DFT results

* trigonal MoHfN2 (P-3m1): PBEsol+SOC (remark: doubtful) density of states within about 0.2 eV of the Fermi energy 0.262 states/eV per atom